single gas-phase pair of neutral Ta and Pb atoms, state: lowest found, energy reference: free atoms
functional: scalar-relativistic PBE0
remark: not checked against measurements
interaction energy (1 Å apart): 342.7 eV
interaction energy (1.1 Å apart): 220.0 eV